DFT results

[r²SCAN+D4] Bi2Se in P-3m1, no. 164: mass per unit volume = 8.58 g cm⁻³, energy relative to competing phases = 7 meV/atom, electronic DOS g(EF) = 0.05 per eV per atom
[r²SCAN+rVV10] Ag2SiF6 in C2/m, no. 12: mass per unit volume = 5.36 g cm⁻³, energy relative to competing phases = 6 meV/atom, atomization energy per atom = 4.32 eV per atom